- Al<sub>3</sub>InMn<sub>4</sub> (P4/mmm, #123): r2SCAN largest atomic moment 3.47 μB, magnetisation 0.00 T, size of the spin polarisation at Fermi level 0.0 %, lead of parallel spins over the best other order -81 meV per magnetic atom